Simulation summary

Formula & Case & Method & Remark & Result \\
\hline
In-Ga-Zn oxide (amorphous, 2:3:1 metal atomic ratio) & In atom (bonded to 5 O at 2.07 to 2.17 Å), defect-free, quenched sample 6 & HSE06 on r²SCAN geometries & such values missed their lab check, which had only other elements; a learned potential made the glass & QCC C_Q for In-115 293 MHz \\
amorphous In-Ga oxide (In:Ga = 2:1) & In atom (bonded to 5 O; to 6 O without the defect; 3.45 Å from the defect) at an O vacancy holding one H (charge -1; as H on metal; the missing O was bonded to 2 In and 1 Ga; nearest metals Ga at 1.8 Å, In at 2.0 Å, In at 2.4 Å, In at 3.4 Å and In at 3.5 Å) & HSE06 on r²SCAN geometries & such values missed their lab check, which had only other elements; a learned potential made the glass; it may ionize in a larger cell; metals trap two of the electrons, and in HSE06 such forms are almost never as stable as charge +1; includes a lasting rearrangement of the glass & QCC C_Q for In-115 -175 MHz \\
amorphous In-Ga-Zn oxide (In:Ga:Zn = 2:1:3) & In atom (bonded to 5 O at 2.02 to 2.20 Å), defect-free, quenched sample 5 & HSE06 on r²SCAN geometries & such values missed their lab check, which had only other elements; a learned potential made the glass & QCC C_Q for In-115 -131 MHz \\
In-Ga-Zn oxide (amorphous, 3:2:1 metal atomic ratio) & In atom (bonded to 5 O at 2.04 to 2.21 Å), defect-free, quenched sample 7 & HSE06 on r²SCAN geometries & such values missed their lab check, which had only other elements; a learned potential made the glass & QCC C_Q for In-115 139 MHz \\
amorphous indium zinc oxide with an atomic In:Zn ratio of 5:1 & In atom (bonded to 5 O; 3.49 Å from the defect) at two interstitial H from a split H2 (charge 0; as one H on metal and a hydroxyl; the metals nearest to either H are In at 1.8 Å, Zn at 2.3 Å, In at 2.6 Å, In at 2.8 Å and In at 3.2 Å) & LAK on r²SCAN geometries & such values missed their lab check, which had only other elements; a learned potential made the glass & QCC C_Q for In-115 184 MHz \\
amorphous In-Ga oxide (In:Ga = 3:1) & In atom (bonded to 4 O at 2.02 to 2.10 Å), defect-free, quenched sample 7 & DFT (r2SCAN) & such values missed their lab check, which had only other elements; a learned potential made the glass & QCC C_Q for In-115 164 MHz; asymmetry parameter η of the electric field gradient tensor 0.47 \\
amorphous indium zinc oxide with an atomic In:Zn ratio of 2:1 & In atom (bonded to 5 O; 3.40 Å from the defect) at an O vacancy (charge +2; the missing O was bonded to 3 In; nearest metals In at 2.0 Å, In at 2.0 Å, In at 2.2 Å, In at 3.4 Å and In at 3.4 Å) & HSE06 on r²SCAN geometries & such values missed their lab check, which had only other elements; a learned potential made the glass & QCC C_Q for In-115 158 MHz \\
In-Ga-Zn oxide (amorphous, 2:1:1 metal atomic ratio) & In atom (bonded to 5 O; 3.92 Å from the defect) at an O vacancy (charge 0; the missing O was bonded to 1 In and 2 Ga; nearest metals Ga at 1.1 Å, Ga at 1.7 Å, In at 2.6 Å, In at 3.0 Å and Zn at 3.3 Å) & LAK on r²SCAN geometries & such values missed their lab check, which had only other elements; a learned potential made the glass & QCC C_Q for In-115 -76 MHz \\
amorphous InGaZnO4 & In atom (neighbours O at 2.08, 2.10, 2.12, 2.18 and 2.23 Å; nearest metal Ga at 2.98 Å; 2.53 Å from the defect) at an O vacancy (charge +2; the missing O was bonded to 1 In, 1 Ga and 2 Zn; nearest metals Zn at 1.9 Å, Ga at 2.0 Å, Zn at 2.4 Å, In at 2.5 Å and Ga at 3.2 Å) & DFT (r2SCAN) & such values missed their lab check, which had only other elements; a learned potential made the glass & QCC C_Q for In-115 221 MHz; asymmetry parameter η of the electric field gradient tensor 0.63 \\
In-Ga-Zn oxide (amorphous, 10:1:1 metal atomic ratio) & In atom (bonded to 6 O at 2.09 to 2.56 Å), defect-free, quenched sample 7 & DFT (r2SCAN) & such values missed their lab check, which had only other elements; a learned potential made the glass & QCC C_Q for In-115 183 MHz; asymmetry parameter η of the electric field gradient tensor 0.67 \\
amorphous In-Ga oxide (In:Ga = 1:1) & In atom (bonded to 5 O at 2.05 to 2.17 Å), defect-free, quenched sample 5 & DFT (r2SCAN) & such values missed their lab check, which had only other elements; a learned potential made the glass; the sign means little, as η is near 1 & QCC C_Q for In-115 96 MHz; asymmetry parameter η of the electric field gradient tensor 0.91 \\
amorphous In-Ga oxide (In:Ga = 1:2) & In atom (bonded to 5 O; 3.94 Å from the defect) at interstitial H (charge +1; as a hydroxyl; nearest metals Ga at 2.3 Å, Ga at 2.4 Å, In at 2.8 Å, Ga at 3.0 Å and Ga at 3.0 Å) & LAK on r²SCAN geometries & such values missed their lab check, which had only other elements; a learned potential made the glass; the sign means little, as η is near 1 & QCC C_Q for In-115 -260 MHz \\
glassy In₂O₃ & In atom (bonded to 6 O at 2.09 to 2.54 Å) (the lower in coupling of 2 such), defect-free, quenched sample 5 & DFT (r2SCAN) & such values missed their lab check, which had only other elements; a learned potential made the glass & QCC C_Q for In-115 165 MHz; asymmetry parameter η of the electric field gradient tensor 0.70 \\
In-Ga-Zn oxide (amorphous, 4:1:1 metal atomic ratio) & In atom (bonded to 6 O; 2.64 Å from the defect) at interstitial H (charge +1; as a hydroxyl; nearest metals Zn at 2.5 Å, In at 2.6 Å, In at 2.6 Å, In at 3.3 Å and Zn at 3.4 Å) & LAK on r²SCAN geometries & such values missed their lab check, which had only other elements; a learned potential made the glass & QCC C_Q for In-115 -235 MHz \\
In-Ga-Zn oxide (amorphous, 3:1:2 metal atomic ratio) & In atom (bonded to 5 O; to 6 O without the defect; 2.59 Å from the defect) at an O vacancy (charge +2; the missing O was bonded to 4 In; nearest metals In at 2.3 Å, In at 2.4 Å, In at 2.5 Å, In at 2.6 Å and Ga at 3.5 Å) & DFT (r2SCAN) & such values missed their lab check, which had only other elements; a learned potential made the glass & QCC C_Q for In-115 214 MHz; asymmetry parameter η of the electric field gradient tensor 0.49 \\
In-Ga-Zn oxide (amorphous, 5:1:3 metal atomic ratio) & In atom (bonded to 5 O; 3.43 Å from the defect) at an O vacancy holding two H (charge 0; as two H on metals; the missing O was bonded to 2 In and 2 Zn; nearest metals In at 2.1 Å, Zn at 2.3 Å, In at 2.4 Å, Zn at 2.6 Å and Zn at 3.7 Å) & DFT (r2SCAN) & such values missed their lab check, which had only other elements; a learned potential made the glass; the sign means little, as η is near 1 & QCC C_Q for In-115 -180 MHz; asymmetry parameter η of the electric field gradient tensor 0.99 \\
amorphous indium zinc oxide with an atomic In:Zn ratio of 1:1 & In atom (bonded to 6 O at 2.08 to 2.26 Å), defect-free, quenched sample 5 & HSE06 on r²SCAN geometries & such values missed their lab check, which had only other elements; a learned potential made the glass & QCC C_Q for In-115 -198 MHz \\
amorphous In-Ga oxide (In:Ga = 1:5) & In atom (with a share of the trapped electrons; neighbours O at 2.14, 2.20 and 2.22 Å; nearest metal Ga at 2.70 Å; 2.21 Å from the defect) at an O vacancy holding one H (charge -1; as H on metal; the missing O was bonded to 1 In and 2 Ga; nearest metals Ga at 1.6 Å, Ga at 2.0 Å, In at 2.2 Å, Ga at 3.3 Å and Ga at 3.3 Å) & HSE06 on r²SCAN geometries & such values missed their lab check, which had only other elements; a learned potential made the glass; metals trap two of the electrons, and in HSE06 such forms are almost never as stable as charge +1 & QCC C_Q for In-115 -397 MHz; asymmetry parameter η of the electric field gradient tensor 0.34 \\
In-Ga-Zn oxide (amorphous, 3:1:1 metal atomic ratio) & In atom (bonded to 6 O; 2.23 Å from the defect) at an O vacancy (charge +2; the missing O was bonded to 4 In; nearest metals In at 2.2 Å, In at 2.6 Å, In at 2.7 Å, In at 3.1 Å and In at 3.6 Å) & LAK on r²SCAN geometries & such values missed their lab check, which had only other elements; a learned potential made the glass & QCC C_Q for In-115 178 MHz \\
amorphous indium zinc oxide with an atomic In:Zn ratio of 1:2 & In atom (bonded to 6 O at 2.12 to 2.22 Å), defect-free, quenched sample 7 & DFT (r2SCAN) & such values missed their lab check, which had only other elements; a learned potential made the glass & QCC C_Q for In-115 -166 MHz; asymmetry parameter η of the electric field gradient tensor 0.31 \\
amorphous In-Ga-Zn oxide (In:Ga:Zn = 1:1:4) & In atom (bonded to 6 O; 2.86 Å from the defect) at interstitial H (charge +1; as a hydroxyl; nearest metals Zn at 2.3 Å, Ga at 2.6 Å, Ga at 2.7 Å, In at 2.9 Å and Zn at 2.9 Å) & LAK on r²SCAN geometries & such values missed their lab check, which had only other elements; a learned potential made the glass & QCC C_Q for In-115 68 MHz \\
In-Ga-Zn oxide (amorphous, 4:2:3 metal atomic ratio) & In atom (bonded to 6 O; 3.46 Å from the defect) at an O vacancy holding one H (charge -1; as H on metal; the missing O was bonded to 1 In, 1 Ga and 2 Zn; nearest metals Zn at 1.6 Å, Ga at 1.7 Å, Zn at 2.0 Å, In at 2.6 Å and Zn at 3.2 Å) & DFT (r2SCAN) & such values missed their lab check, which had only other elements; a learned potential made the glass; it may ionize in a larger cell; metals trap two of the electrons, and in HSE06 such forms are almost never as stable as charge +1 & QCC C_Q for In-115 -164 MHz; asymmetry parameter η of the electric field gradient tensor 0.44 \\
amorphous In-Ga-Zn oxide (In:Ga:Zn = 1:1:2) & In atom (bonded to 5 O; 2.82 Å from the defect) at two interstitial H from a split H2 (charge 0; as one H on metal and a hydroxyl; the metals nearest to either H are Zn at 1.6 Å, Zn at 2.5 Å, In at 2.6 Å, In at 2.6 Å and In at 2.8 Å) & LAK on r²SCAN geometries & such values missed their lab check, which had only other elements; a learned potential made the glass & QCC C_Q for In-115 -140 MHz \\